| crystal | case | method | remark | energy barrier for interstitial nitrogen migration parallel to [1̄11] [eV] | energy barrier for interstitial nitrogen migration parallel to [11̄2] [eV] |
|---|---|---|---|---|---|
| N diffusion along the coincidence interface of Mo(110) with Ti-terminated TiN(111) | matched at 14:13 surface cells, rotated by 0.8°, TiN strained by 0.2% and -2.7% | r²SCAN | this method missed its lab check; an idealized interface | 2.24 | 2.24 |